First-principles data

InSiS3 (space group P-31m), sheet, 1 layer | HSE06+D3 | ionization energy 6.92 eV
Y2SbTe (space group P4/mmm), (110) surface, 12.2 Å film | r2SCAN+SOC (remark: doubtful) | density of states within about 0.2 eV of the Fermi level 0.331 states/eV per atom
Sr2Pd3InGe4 (space group C222), Al substituting for Ge (site 2 of 3), 1 in 12 | DFT (LDA) | density of states within about 0.4 eV of the Fermi level 0.429 states/eV per atom
Pt2NiCu9 (space group P-3m1), (0001) surface, 12.5 Å film | DFT-PBEsol (remark: doubtful: the k-mesh, or the interpolation on it, may be too coarse) | work function 5.04 eV